Computed values

TaMo (B2) with the Mo-richness parameter set to 0.5 was studied in PBE (five facets), where its mean surface energy equals 2.79 J/m², its spread of the work function equals 344 meV and its mean surface stress equals 2.47 N/m.